Computed values

r2SCAN run on PrPd2As2 (space group No. 139) (remark: the crystal is unstable) finished: −ΔE for reaction with Mg(s) = 1.43 eV per Mg atom
r2SCAN run on Sc6Co2Si (space group No. 71) (remark: the crystal is unstable) finished: −ΔE for reaction with Mg(s) = 0.71 eV per Mg atom
r²SCAN+rVV10 run on BiMgNi2O6 (space group No. 146) (remark: the crystal is unstable) finished: −ΔE for reaction with Mg(s) = 6.87 eV per Mg atom
r2SCAN run on Ta2Si (space group No. 140) finished: −ΔE for reaction with Mg(s) = 0.00 eV per Mg atom, first-step magnesium uptake by weight of starting material = 0.0 %
r2SCAN run on Zr4N3 (space group No. 12) finished: −ΔE for reaction with Mg(s) = 0.00 eV per Mg atom, first-step magnesium uptake by weight of starting material = 0.0 %
r²SCAN+rVV10 run on Ga4AlAs5 (space group No. 160) finished: −ΔE for reaction with Mg(s) = 0.71 eV per Mg atom, first-step magnesium uptake by weight of starting material = 21.4 %
r2SCAN run on Hf3S (space group No. 63) (remark: the crystal is unstable) finished: −ΔE for reaction with Mg(s) = 0.40 eV per Mg atom
r2SCAN run on Ca6In2O (space group No. 225) (remark: the crystal is unstable) finished: −ΔE for reaction with Mg(s) = 0.28 eV per Mg atom